Calculated properties

Calculations on tetragonal K4Li4SeSTe2 [I4mm] with HSE06 yield a ΔHf of -1.2 eV per atom.
With LDA, we obtain for rhombohedral Y2SSe2 [R-3m] (remark: without LO-TO splitting) a highest phonon wavenumber at q = 0 (without LO–TO splitting) of 271 1/cm.
With HSE06, we obtain for tetragonal intermetallic Ti3Cu2 [I4/mmm] (remark: without LO-TO splitting) a highest phonon wavenumber at q = 0 (without LO–TO splitting) of 288 1/cm.
With r²SCAN+D3(BJ), we obtain for tetragonal LaMnAs (lanthanum manganese arsenide) [P4/nmm] (remark: doubtful) an elastic stiffness coefficient c44 of 40.07 GPa, a Poisson's ratio from the Hill-averaged bulk and shear moduli of 0.239, an aggregate compressional wave velocity VP of 4.412 km/s, a transverse acoustic velocity vT in polycrystalline form of 2.585 km/s and a Debye temperature (elastic) of 304.0 K.
With PET-OMat-S (machine-learned potential), we obtain for cubic Ca6ZrSe8 (calcium zirconium selenide) [Fm-3m] (biaxial ε∥ = -2.4%, (111) plane) an atomic volume of 27 Å^3/atom.
With TASK, we obtain for PoGa2S4 [I4/m] (remark: doubtful) a mh* (harmonic average over directions) of 1.158 m₀.
Calculations on tetragonal Ba2CaRuO6 (barium calcium ruthenium oxide) [I4/m] with SevenNet-l3i5 (machine-learned potential) (remark: not the ground state) yield a wavenumber of the lowest-lying optical phonon at the Brillouin zone centre (negative if imaginary) of 37.12 1/cm.
With SOGGA, we obtain for cubic thallium astatide (TlAt) [Fm-3m] (remark: doubtful) a static dielectric constant ε0 of 20.
With TASK, we obtain for hexagonal RbZnP (rubidium zinc phosphide) [P63/mmc] a mh* (harmonic average over directions) of 0.270 m₀.
With LDA, we obtain for tetragonal intermetallic HfZrCuZn [P4mm] (remark: doubtful: it includes the strain energy of another functional's geometry) a ΔHf of -0.2 eV per atom.
Calculations on tetragonal intermetallic Sr2MgAg [P4mm] with PET-OMAD-S (machine-learned potential) (remark: without LO-TO splitting) yield a highest phonon wavenumber at q = 0 (without LO–TO splitting) of 201 1/cm.
Calculations on hexagonal intermetallic SrPt2Cu3 [P6/mmm] with r2SCAN yield a ΔHf of -0.4 eV per atom.